Calculated properties

r2SCAN gives the actinium manganese platinum oxide AcMnPtO6 (space group P312, no. 149) a magnetic moment of 0.22 μ_B/atom.
r2SCAN+rVV10 shifted to the HSE06 gap gives the cesium mercury vanadium chloride CsHg2VCl8 (space group P-1, no. 2) a refractive index n at 26° from [010] (λ = 589 nm) of 1.80, a n (λ = 589 nm, E at 34° to a) of 1.85 and a principal index of refraction at λ = 589 nm with vibration direction 47° from c of 1.94.
r2SCAN+U gives the strontium chromium tin oxide Sr3CrSn2O9 (space group C2/m, no. 12) an average Bader volume per Sr atom of 16.1 Å³, an average Bader volume per Cr atom of 6.7 Å³, an average Bader volume per Sn atom of 9.1 Å³ and an average Bader volume per O atom of 12.9 Å³.
r2SCAN predicts that the cesium aluminum fluoride Cs3Al2F9 (space group P6_3/mmc, no. 194) has a rigidity modulus of 12.2 GPa, a Young's modulus of 31.7 GPa, a Poisson's ratio ν of 0.30, a density of 4.22 g/cm³, an incompressibility K of 25.6 GPa and an elastic anisotropy index Aᵁ of 0.19.
r2SCAN predicts that Hf4ZrCo5 (space group P4/mmm) has an elastic stiffness C11 of 261 GPa, an elastic stiffness C12 of 91.3 GPa, an elastic stiffness C13 of 90.2 GPa, an elastic stiffness C33 of 263 GPa, an elastic stiffness C44 of 78.5 GPa and an elastic stiffness C66 of 79.0 GPa.
r2SCAN gives the Rh-Zn-Ga compound Rh4Zn3Ga (space group P4/mmm, no. 123) a bulk modulus K of 202 GPa.
r2SCAN gives the Fe-Co compound Fe5Co3 (space group P4/mmm, no. 123) an imaginary dielectric function ε_2 (interband only) at 0.5 eV of 22, an imaginary dielectric function ε_2 (interband only) at 0.75 eV of 15, an imaginary dielectric function ε_2 (interband only) at 1 eV of 19, an imaginary dielectric function ε_2 (interband only) at 1.25 eV of 21, an imaginary dielectric function ε_2 (interband only) at 1.5 eV of 20 and an imaginary dielectric function ε_2 (interband only) at 2 eV of 17.
r2SCAN+rVV10 gives the francium rubidium europium chloride Fr2RbEuCl6 (space group R-3m, no. 166) an occupied Cl 3p band center relative to the valence band maximum of -1.08 eV.
r2SCAN+U gives Sr2Co3O8 (space group P-1) an effective mass of electrons of 28.00 mₑ.
r2SCAN gives the yttrium selenide Y8Se (space group P-62m, no. 189) (remark: metallic, and in good metals electrons carry most of the heat) a Pugh ratio (K/G) of 1.74, a longitudinal sound velocity of 4.10 km s⁻¹, a S-wave velocity V_S of 2.34 km s⁻¹, a Debye sound velocity v_D of 2.60 km s⁻¹, a Debye temperature T_D of 246 K and a lower limit of lattice thermal conductivity of 0.49 W m-1 K-1.
r2SCAN predicts that the Sc-Ni-Ga compound Sc2NiGa8 (space group P4/mmm, no. 123) has an unscreened plasma energy of the conduction electrons of 5.48 eV, a smallest eigenvalue of the unscreened plasma frequency tensor of 3.73 eV, an energy of the lowest-lying plasmon of 14.76 eV, a plasmonic quality factor −ε_1/ε_2 at 633 nm of 0.00, an absorptance averaged over the solar spectrum in the opaque limit of 35 % and a visible light transmission (VLT) through a 10 nm film of 13 %.
r2SCAN gives the La-Y-Mg compound LaY3Mg4 (space group P4/mmm, no. 123) a number of 5d electrons per lanthanum atom in filled states of 3.0, a centroid of the occupied La 5d PDOS (E_F = 0) of -1.13 eV, a number of 4f electrons per lanthanum atom in filled states of 0.1, a centroid of the occupied La 4f PDOS (E_F = 0) of -0.60 eV, a number of 4d electrons per yttrium atom in filled states of 2.4 and a centroid of the occupied Y 4d PDOS (E_F = 0) of -1.05 eV.
r2SCAN predicts that the Nb-Ga-Al compound NbGa2Al (space group I-4m2, no. 119) has a number of 3p electrons per aluminum atom in filled states of 2.0 and a centroid of the occupied Al 3p PDOS (E_F = 0) of -4.36 eV.
r2SCAN gives Ti5In6 (space group Immm) an average Bader volume per Ti atom of 14.0 Å³ and an average Bader volume per In atom of 25.2 Å³.
r2SCAN predicts that the strontium yttrium gold silicide SrYAuSi3 (space group Fmmm, no. 69) has a nearest-neighbour spacing d(Si–Si) of 2.34 angstrom, a first-neighbor distance r(Au–Si) of 2.37 angstrom, a first-neighbor distance r(Sr–Si) of 3.22 angstrom and a first-neighbor distance r(Y–Au) of 3.23 angstrom.
r2SCAN gives the Ta-Mo compound Ta5Mo (space group P2/m, no. 10) a ratio of absorption cross-section to particle volume for a small sphere suspended in water at wavelengths of 400 to 700 nm of 15 μm²/μm³ and a ratio of absorption cross-section to particle volume for a small sphere suspended in water at wavelengths of 700 to 1350 nm of 5.1 μm²/μm³.
r2SCAN+U gives the cerium americium vanadium oxide Ce3AmV4O16 (space group P-4m2, no. 115) a mean net atomic charge of Ce from Bader analysis of 2.28 e, a mean net atomic charge of Am from Bader analysis of 2.18 e, a mean net atomic charge of V from Bader analysis of 2.27 e and a mean net atomic charge of O from Bader analysis of -1.13 e.
r2SCAN+rVV10 predicts that the cesium potassium telluride CsKTe (space group P4/nmm, no. 129) has an electron DOS effective mass of 0.28 mₑ, a conduction band effective density of states N_c at 300 K of 3.7e+18 cm^-3, an energy distance from the lowest conduction band to the next of 0.51 eV, an effective mass of holes of 2.1 mₑ, a DOS effective mass m*_DOS (holes) of 4.0 mₑ and an effective density of states at the valence band edge at 300 K of 2e+20 cm^-3.
r2SCAN predicts that the yttrium zinc germanide Y2Zn3Ge (space group Fmmm, no. 69) has a bulk resistivity times mean free path along the axis where the product is largest of 25.3 ×10⁻¹⁶ Ω m².
r2SCAN gives the Ni-Pt-Cu-Ga compound Ni2PtCu2Ga2 (space group C2/m, no. 12) a R at λ = 450 nm of 52 %, a R at λ = 550 nm of 58 %, a R at λ = 633 nm of 60 % and a R at λ = 650 nm of 60 %.
r2SCAN+rVV10 gives C20H18N4NiO6 (space group P-1) a first-neighbor distance r(N–Ni) of 2.04 angstrom.
r2SCAN+U predicts that CrO6SbZr (space group P4_2nm, no. 102) has an electron DOS effective mass of 3.3 mₑ, a conduction band effective density of states N_c at 300 K of 1.5e+20 cm^-3, a spacing of the two lowest conduction bands in the spin channel of the CBM of 0.00 eV, an effective mass of holes of 16 mₑ, a DOS effective mass m*_DOS (holes) of 18 mₑ and an effective density of states at the valence band edge at 300 K of 2e+21 cm^-3.
r2SCAN+rVV10 predicts that CuO3S (space group C2/m, no. 12) has an effective mass of electrons along the crystallographic b axis of 3.8 mₑ, a [101]-direction electron mass of 5.9 mₑ and a conduction-band effective mass at 4° from [10−1] of 20 mₑ.
r2SCAN gives the Ti-Ir-Zn compound TiIrZn2 (space group P2_1/m, no. 11) a ratio of absorption cross-section to particle volume for a small sphere suspended in water at wavelengths of 400 to 700 nm of 12 μm²/μm³ and a ratio of absorption cross-section to particle volume for a small sphere suspended in water at wavelengths of 700 to 1350 nm of 4.4 μm²/μm³.